First-principles data

| Compound | Symmetry | System | Theory | Formation energy with the Fermi level at midgap [eV] |
|---|---|---|---|---|
| Rb2OHBr | P21/m | Cl incorporated on the O sublattice, at the defect's most favorable μ limit | r²SCAN+rVV10 with HSE06 band edges | 2.74 |
| InSbSe | Pm | Sb monovacancy, 1a position (0.2, 0, 0.39), optimal growth conditions for forming this defect | r²SCAN+rVV10 with HSE06 band edges | 1.43 |